{"formula": "monoclinic C11H11ClNO5Re", "sg": "Pc", "xc": "r²SCAN+rVV10 shifted to the HSE06 gap", "direct-transition absorption onset at α = 1 × 10⁴ cm⁻¹ [eV]": 3.84, "theoretical offset of the absorption onset above the band gap [eV]": 0.03, "direct-transition absorption onset at α = 10 × 10⁴ cm⁻¹ [eV]": 3.95, "direct-transition absorption coefficient α(589 nm) [per μm]": 0.00, "photovoltaic efficiency limit of a 0.5 μm film from direct optical transitions [%]": 0.2}
{"formula": "monoclinic CaCo4O8", "sg": "C2/m", "xc": "r²SCAN+U", "pressure coefficient of the band gap dE_g/dP [meV/GPa]": -3.4, "theoretical hydrostatic deformation potential of the gap (dE_g/dlnV) [eV]": 0.66, "theoretical change in the smallest direct energy gap per unit volumetric strain [eV]": 0.62, "d ln μ/d ln V of the magnetic moment μ": 1.47, "bulk modulus (K) [GPa]": 196}